Crystal  Case  Theory  Remark  Log10 of the reaction probability per collision from the gas (300 °C, if the layer doesn't block it)
dissociation of adsorbed HCOOH to adsorbed HCO and OH on the Ir(111) surface with CO preadsorbed at a coverage of 7.8 nm⁻²  surface cell area 1.03 nm²  harmonic transition-state theory on optB88-vdW//rev-vdW-DF2  the same calculation in rev-vdW-DF2 missed its lab check on clean surfaces' barriers; the layer rearranges into a higher form than its reference, and a lower one may exist; any barrier to entering the layer is left out  -6.5